Computed values

Q: What does DFT-r2SCAN give for tetragonal In2AgMg (I4/mmm) (remark: elastically unstable)?
A: The crystal density is 6.96 g/cm³.

Task: estimate the DFT-r2SCAN result for tetragonal Rh4CeB4 (P4_2/nmc).
Answer: crystal density 9.26 g/cm³

Q: What does DFT-r2SCAN give for tetragonal Ga7PdLa2 (P-4m2)?
A: The crystal density is 7.26 g/cm³.

Q: What does DFT-r2SCAN give for Sr3Cu3(PO4)4 (C2/c)?
A: The crystal density is 4.03 g/cm³.